DFT results

DFT-PBEsol gives rhombohedral Ge3Si2 (space group No. 166) (+2.4% biaxial strain in the (0001) plane) (remark: doubtful: the gap is so narrow that the bands may be crossed or inverted) a calculated lowest direct band-gap energy E_dir of 0.131 eV.